First-principles data

When holes in BaAgAlF6 (P312) is calculated with HSE06+SOC (remark: The holes are so heavy that they may hop rather than move in bands, which the calculation assumes), the thermoelectric power at 900 K and a carrier density of 1e+18 cm⁻³ is 870 uV/K, the thermoelectric power at 900 K and a carrier density of 1e+19 cm⁻³ is 672 uV/K, the thermoelectric power at 900 K and a carrier density of 1e+20 cm⁻³ is 473 uV/K and the thermoelectric power at 900 K and a carrier density of 1e+21 cm⁻³ is 273 uV/K.
When holes in CaLa2S2F4 (I4/mmm) is calculated with r2SCAN+SOC, the thermoelectric power at 900 K and a carrier density of 1e+18 cm⁻³ is 772 uV/K, the thermoelectric power at 900 K and a carrier density of 1e+19 cm⁻³ is 574 uV/K, the thermoelectric power at 900 K and a carrier density of 1e+20 cm⁻³ is 380 uV/K and the thermoelectric power at 900 K and a carrier density of 1e+21 cm⁻³ is 208 uV/K.
When holes in alpha-MgCl₂ (R3̄m) is calculated with r2SCAN+SOC, the thermoelectric power at 900 K and a carrier density of 1e+18 cm⁻³ is 780 uV/K, the thermoelectric power at 900 K and a carrier density of 1e+19 cm⁻³ is 581 uV/K, the thermoelectric power at 900 K and a carrier density of 1e+20 cm⁻³ is 385 uV/K and the thermoelectric power at 900 K and a carrier density of 1e+21 cm⁻³ is 202 uV/K.
We ran HSE06+SOC on electrons in SnTiO₄ (Cm) and found that its thermoelectric power at 900 K and a carrier density of 1e+18 cm⁻³ is -682 uV/K, its thermoelectric power at 900 K and a carrier density of 1e+19 cm⁻³ is -484 uV/K, its thermoelectric power at 900 K and a carrier density of 1e+20 cm⁻³ is -290 uV/K and its thermoelectric power at 900 K and a carrier density of 1e+21 cm⁻³ is -120 uV/K.
We ran HSE06+SOC on holes in KCd(NO2)3 (R3) and found that its thermoelectric power at 900 K and a carrier density of 1e+18 cm⁻³ is 799 uV/K, its thermoelectric power at 900 K and a carrier density of 1e+19 cm⁻³ is 601 uV/K, its thermoelectric power at 900 K and a carrier density of 1e+20 cm⁻³ is 402 uV/K and its thermoelectric power at 900 K and a carrier density of 1e+21 cm⁻³ is 203 uV/K.
When holes in AgSc(CO3)2 (C2/c) is calculated with HSE06+SOC (remark: The holes are so heavy that they may hop rather than move in bands, which the calculation assumes), the thermoelectric power at 900 K and a carrier density of 1e+18 cm⁻³ is 840 uV/K, the thermoelectric power at 900 K and a carrier density of 1e+19 cm⁻³ is 642 uV/K, the thermoelectric power at 900 K and a carrier density of 1e+20 cm⁻³ is 443 uV/K and the thermoelectric power at 900 K and a carrier density of 1e+21 cm⁻³ is 243 uV/K.
When electrons in CaBa₂P₂ (P2₁/c) is calculated with HSE06+SOC, the thermoelectric power at 900 K and a carrier density of 1e+18 cm⁻³ is -679 uV/K, the thermoelectric power at 900 K and a carrier density of 1e+19 cm⁻³ is -481 uV/K, the thermoelectric power at 900 K and a carrier density of 1e+20 cm⁻³ is -284 uV/K and the thermoelectric power at 900 K and a carrier density of 1e+21 cm⁻³ is -103 uV/K.
When electrons in PtK₂H₄ (P4₂/mnm) is calculated with r2SCAN+SOC, the thermoelectric power at 900 K and a carrier density of 1e+18 cm⁻³ is -740 uV/K, the thermoelectric power at 900 K and a carrier density of 1e+19 cm⁻³ is -541 uV/K, the thermoelectric power at 900 K and a carrier density of 1e+20 cm⁻³ is -344 uV/K and the thermoelectric power at 900 K and a carrier density of 1e+21 cm⁻³ is -158 uV/K.
We ran HSE06+SOC on holes in InCaBr₃ (Cmcm) and found that its thermoelectric power at 900 K and a carrier density of 1e+18 cm⁻³ is 706 uV/K, its thermoelectric power at 900 K and a carrier density of 1e+19 cm⁻³ is 508 uV/K, its thermoelectric power at 900 K and a carrier density of 1e+20 cm⁻³ is 313 uV/K and its thermoelectric power at 900 K and a carrier density of 1e+21 cm⁻³ is 137 uV/K.
We ran HSE06+SOC on electrons in N-Nb2O5 (C2/m) and found that its thermoelectric power at 900 K and a carrier density of 1e+18 cm⁻³ is -587 uV/K, its thermoelectric power at 900 K and a carrier density of 1e+19 cm⁻³ is -389 uV/K, its thermoelectric power at 900 K and a carrier density of 1e+20 cm⁻³ is -197 uV/K and its thermoelectric power at 900 K and a carrier density of 1e+21 cm⁻³ is -44 uV/K.
We ran HSE06+SOC on holes in Ta₂Zn₃O₈ (C2/c) and found that its thermoelectric power at 900 K and a carrier density of 1e+18 cm⁻³ is 847 uV/K, its thermoelectric power at 900 K and a carrier density of 1e+19 cm⁻³ is 649 uV/K, its thermoelectric power at 900 K and a carrier density of 1e+20 cm⁻³ is 450 uV/K and its thermoelectric power at 900 K and a carrier density of 1e+21 cm⁻³ is 252 uV/K.
We ran HSE06+SOC on electrons in Sn₂TeS₆ (P3̄1m) and found that its thermoelectric power at 900 K and a carrier density of 1e+18 cm⁻³ is -725 uV/K, its thermoelectric power at 900 K and a carrier density of 1e+19 cm⁻³ is -529 uV/K, its thermoelectric power at 900 K and a carrier density of 1e+20 cm⁻³ is -332 uV/K and its thermoelectric power at 900 K and a carrier density of 1e+21 cm⁻³ is -146 uV/K.
We ran HSE06+SOC on holes in Zn₄Te₃Se (P4̄3m) and found that its thermoelectric power at 900 K and a carrier density of 1e+18 cm⁻³ is 616 uV/K, its thermoelectric power at 900 K and a carrier density of 1e+19 cm⁻³ is 418 uV/K, its thermoelectric power at 900 K and a carrier density of 1e+20 cm⁻³ is 229 uV/K and its thermoelectric power at 900 K and a carrier density of 1e+21 cm⁻³ is 91 uV/K.
We ran r2SCAN+SOC on holes in elpasolite ScNaK₂F₆ (remark: The holes are so heavy that they may hop rather than move in bands, which the calculation assumes) and found that its thermoelectric power at 900 K and a carrier density of 1e+18 cm⁻³ is 903 uV/K, its thermoelectric power at 900 K and a carrier density of 1e+19 cm⁻³ is 704 uV/K, its thermoelectric power at 900 K and a carrier density of 1e+20 cm⁻³ is 506 uV/K and its thermoelectric power at 900 K and a carrier density of 1e+21 cm⁻³ is 307 uV/K.
When holes in SnS (Cmcm) is calculated with r2SCAN+SOC (remark: The undoped crystal's own electrons and holes change the coefficient by 10 μV/K or more up to 10¹⁹ per cm³ at 900 K, and the second set's often at heavier doping and lower temperature too. Those values hang on the gap, and on giving electrons and holes the same relaxation time. r2SCAN usually makes a gap too narrow. HSE06 gives these bands a gap of 1.31 eV), the thermoelectric power at 900 K and a carrier density of 1e+18 cm⁻³ is 220 uV/K, the thermoelectric power at 900 K and a carrier density of 1e+19 cm⁻³ is 501 uV/K, the thermoelectric power at 900 K and a carrier density of 1e+20 cm⁻³ is 313 uV/K and the thermoelectric power at 900 K and a carrier density of 1e+21 cm⁻³ is 125 uV/K.
When holes in BaSn2O3 (C2/c) is calculated with HSE06+SOC, the thermoelectric power at 900 K and a carrier density of 1e+18 cm⁻³ is 661 uV/K, the thermoelectric power at 900 K and a carrier density of 1e+19 cm⁻³ is 462 uV/K, the thermoelectric power at 900 K and a carrier density of 1e+20 cm⁻³ is 266 uV/K and the thermoelectric power at 900 K and a carrier density of 1e+21 cm⁻³ is 92 uV/K.
We ran HSE06+SOC on electrons in two-layer pseudowollastonite (CaSiO₃) and found that its thermoelectric power at 900 K and a carrier density of 1e+18 cm⁻³ is -541 uV/K, its thermoelectric power at 900 K and a carrier density of 1e+19 cm⁻³ is -344 uV/K and its thermoelectric power at 900 K and a carrier density of 1e+20 cm⁻³ is -161 uV/K.
We ran r2SCAN+SOC on electrons in Mo₂WSe₂S₄ (P3m1) (remark: The undoped crystal's own electrons and holes change the coefficient by 10 μV/K or more up to 10¹⁹ per cm³ at 900 K, and the second set's often at heavier doping and lower temperature too. Those values hang on the gap, and on giving electrons and holes the same relaxation time. r2SCAN usually makes a gap too narrow. HSE06 gives these bands a gap of 1.08 eV) and found that its thermoelectric power at 900 K and a carrier density of 1e+18 cm⁻³ is -309 uV/K, its thermoelectric power at 900 K and a carrier density of 1e+19 cm⁻³ is -411 uV/K, its thermoelectric power at 900 K and a carrier density of 1e+20 cm⁻³ is -230 uV/K and its thermoelectric power at 900 K and a carrier density of 1e+21 cm⁻³ is -106 uV/K.
We ran HSE06+SOC on electrons in AlTa₃C₂ MAX phase and found that its thermoelectric power at 900 K and a carrier density of 1e+18 cm⁻³ is -17 uV/K, its thermoelectric power at 900 K and a carrier density of 1e+19 cm⁻³ is -19 uV/K, its thermoelectric power at 900 K and a carrier density of 1e+20 cm⁻³ is -36 uV/K and its thermoelectric power at 900 K and a carrier density of 1e+21 cm⁻³ is -88 uV/K.
We ran r2SCAN+SOC on holes in IrScSi (Pnma) (remark: The undoped crystal's own electrons and holes change the coefficient by 10 μV/K or more up to 10²¹ per cm³ at 300 K, up to 10²¹ at 600 K and up to 10²¹ at 900 K, and the second set's often at heavier doping and lower temperature too. Those values, of which some even have their sign reversed, hang on the overlap, and on giving electrons and holes the same relaxation time. HSE06 gives these bands no gap) and found that its thermoelectric power at 900 K and a carrier density of 1e+18 cm⁻³ is -11 uV/K, its thermoelectric power at 900 K and a carrier density of 1e+19 cm⁻³ is -11 uV/K, its thermoelectric power at 900 K and a carrier density of 1e+20 cm⁻³ is -10 uV/K and its thermoelectric power at 900 K and a carrier density of 1e+21 cm⁻³ is 0 uV/K.
We ran HSE06+SOC on holes in SnCu₄P₁₀ (R3m) and found that its thermoelectric power at 900 K and a carrier density of 1e+18 cm⁻³ is 701 uV/K, its thermoelectric power at 900 K and a carrier density of 1e+19 cm⁻³ is 555 uV/K, its thermoelectric power at 900 K and a carrier density of 1e+20 cm⁻³ is 362 uV/K and its thermoelectric power at 900 K and a carrier density of 1e+21 cm⁻³ is 181 uV/K.
When holes in BeZrSi (P6₃/mmc) is calculated with r2SCAN+SOC (remark: The undoped crystal's own electrons and holes change the coefficient by 10 μV/K or more up to 10²¹ per cm³ at 300 K, up to 10²¹ at 600 K and up to 10²¹ at 900 K, and the second set's often at heavier doping and lower temperature too. Those values, of which some even have their sign reversed, hang on the overlap, and on giving electrons and holes the same relaxation time. HSE06 gives these bands no gap), the thermoelectric power at 900 K and a carrier density of 1e+18 cm⁻³ is -15 uV/K, the thermoelectric power at 900 K and a carrier density of 1e+19 cm⁻³ is -15 uV/K, the thermoelectric power at 900 K and a carrier density of 1e+20 cm⁻³ is -10 uV/K and the thermoelectric power at 900 K and a carrier density of 1e+21 cm⁻³ is 30 uV/K.
When electrons in ZrAgF₅ (Immm) is calculated with r2SCAN+SOC, the thermoelectric power at 900 K and a carrier density of 1e+18 cm⁻³ is -692 uV/K, the thermoelectric power at 900 K and a carrier density of 1e+19 cm⁻³ is -495 uV/K, the thermoelectric power at 900 K and a carrier density of 1e+20 cm⁻³ is -311 uV/K and the thermoelectric power at 900 K and a carrier density of 1e+21 cm⁻³ is -185 uV/K.
We ran HSE06+SOC on holes in CdK₂P₂O₇ (C2/c) and found that its thermoelectric power at 900 K and a carrier density of 1e+18 cm⁻³ is 804 uV/K, its thermoelectric power at 900 K and a carrier density of 1e+19 cm⁻³ is 606 uV/K, its thermoelectric power at 900 K and a carrier density of 1e+20 cm⁻³ is 409 uV/K and its thermoelectric power at 900 K and a carrier density of 1e+21 cm⁻³ is 218 uV/K.
We ran HSE06+SOC on holes in MoAg₃O₃F₃ (R3) and found that its thermoelectric power at 900 K and a carrier density of 1e+18 cm⁻³ is 806 uV/K, its thermoelectric power at 900 K and a carrier density of 1e+19 cm⁻³ is 607 uV/K, its thermoelectric power at 900 K and a carrier density of 1e+20 cm⁻³ is 409 uV/K and its thermoelectric power at 900 K and a carrier density of 1e+21 cm⁻³ is 211 uV/K.
We ran r2SCAN+SOC on holes in 15R-ZnS and found that its thermoelectric power at 900 K and a carrier density of 1e+18 cm⁻³ is 721 uV/K, its thermoelectric power at 900 K and a carrier density of 1e+19 cm⁻³ is 523 uV/K, its thermoelectric power at 900 K and a carrier density of 1e+20 cm⁻³ is 327 uV/K and its thermoelectric power at 900 K and a carrier density of 1e+21 cm⁻³ is 150 uV/K.
We ran r2SCAN+SOC on electrons in Sr₃InB₃O₉ (R3̄) and found that its thermoelectric power at 900 K and a carrier density of 1e+18 cm⁻³ is -572 uV/K, its thermoelectric power at 900 K and a carrier density of 1e+19 cm⁻³ is -375 uV/K, its thermoelectric power at 900 K and a carrier density of 1e+20 cm⁻³ is -187 uV/K and its thermoelectric power at 900 K and a carrier density of 1e+21 cm⁻³ is -40 uV/K.
When electrons in alpha-AlLiH₄ is calculated with r2SCAN+SOC, the thermoelectric power at 900 K and a carrier density of 1e+18 cm⁻³ is -729 uV/K, the thermoelectric power at 900 K and a carrier density of 1e+19 cm⁻³ is -531 uV/K, the thermoelectric power at 900 K and a carrier density of 1e+20 cm⁻³ is -336 uV/K and the thermoelectric power at 900 K and a carrier density of 1e+21 cm⁻³ is -163 uV/K.
When holes in GeTe (Pnma) is calculated with r2SCAN+SOC (remark: The undoped crystal's own electrons and holes change the coefficient by 10 μV/K or more up to 10¹⁹ per cm³ at 600 K and up to 10²⁰ at 900 K, and the second set's often at heavier doping and lower temperature too. Those values, of which some even have their sign reversed, hang on the gap, and on giving electrons and holes the same relaxation time. r2SCAN usually makes a gap too narrow. HSE06 gives these bands a gap of 0.48 eV), the thermoelectric power at 900 K and a carrier density of 1e+18 cm⁻³ is -43 uV/K, the thermoelectric power at 900 K and a carrier density of 1e+19 cm⁻³ is 53 uV/K, the thermoelectric power at 900 K and a carrier density of 1e+20 cm⁻³ is 195 uV/K and the thermoelectric power at 900 K and a carrier density of 1e+21 cm⁻³ is 83 uV/K.
When electrons in CdMg₃O₄ (Pmmm) is calculated with HSE06+SOC, the thermoelectric power at 900 K and a carrier density of 1e+18 cm⁻³ is -488 uV/K, the thermoelectric power at 900 K and a carrier density of 1e+19 cm⁻³ is -293 uV/K and the thermoelectric power at 900 K and a carrier density of 1e+20 cm⁻³ is -121 uV/K.
We ran HSE06+SOC on holes in CuAgO₂ (C2/m) and found that its thermoelectric power at 900 K and a carrier density of 1e+18 cm⁻³ is -26 uV/K, its thermoelectric power at 900 K and a carrier density of 1e+19 cm⁻³ is 357 uV/K, its thermoelectric power at 900 K and a carrier density of 1e+20 cm⁻³ is 410 uV/K and its thermoelectric power at 900 K and a carrier density of 1e+21 cm⁻³ is 219 uV/K.
When electrons in BaLaAgTe2Se (Cmcm) is calculated with HSE06+SOC, the thermoelectric power at 900 K and a carrier density of 1e+18 cm⁻³ is -566 uV/K, the thermoelectric power at 900 K and a carrier density of 1e+19 cm⁻³ is -369 uV/K, the thermoelectric power at 900 K and a carrier density of 1e+20 cm⁻³ is -184 uV/K and the thermoelectric power at 900 K and a carrier density of 1e+21 cm⁻³ is -60 uV/K.